| compound | theory | shortest C–Ti bond length between adsorbate and surface [Å] | longest intra-adsorbate C-C bond length [Å] |
|---|---|---|---|
| cyclo[CH2CH2CHCHCH] adsorbed on N/Ti-terminated TiN(100) | rev-vdW-DF2 | 2.35 | 1.56 |